W(110), with half a layer of O in threefold hollows (2×1), MoF6 adsorbed, 1.13 nm² cell
functional: r2SCAN+rVV10
remark: includes a rearrangement of the surface
shortest distance from the molecule's Mo to the surface's W: 3.08 Å